Simulation summary

crystal	symmetry	system	method	result	measured
O2 Ti1	Pnma	-	WC	theoretical width of the largest electronic gap close to E_F 2.908 eV; theoretical highest occupied to lowest unoccupied eigenvalue gap 2.908 eV	O2 Ti1 (phase not stated): band gap 3.2 eV (pure)
As2 Fe2 K1(101)	I4/mmm	7.1 Å film	DFT (PBEsol)	nearest-neighbor distance averaged over all atoms 2.490 Å; film thickness t from the outermost nuclear positions 6.113 Å; min. internuclear distance 2.265 Å	-